DFT results

[DD-RSH-CAM] MgCdSSe (Pmm2): calculated band-gap energy = 3.12 eV